DFT results

DFT-r2SCAN predicts that Ta2CoNi3 (space group R-3m) (remark: doubtful: the cell and its end members may not have kept one structure) has an alloy formation enthalpy from the Fd-3m parent compounds TaCo2 and TaNi2 of 5.288 meV per atom.